Formula; Case; Functional; N–C bond length [Å]; H-bond distance as acceptor, measured to the H on the donor O [Å]; Vertical offset Δz from the highest non-H atom of the pre-adsorption surface [Å]
α-cristobalite SiO₂(101) surface with 4.9 single silanol groups per nm²; "N atom (in a molecule with no bond to the surface; bonded to 3 C; accepting an H bond from O) of intact adsorbed NEt3, surface coverage 0.61 nm⁻²"; r²SCAN+rVV10; 1.48; 1.51; 2.1